DFT (r2SCAN) run on β-MnNi finished: size of the spin polarisation at Fermi level = 40 %
DFT (r2SCAN) run on C14 YRu2 finished: size of the spin polarisation at Fermi level = 11 %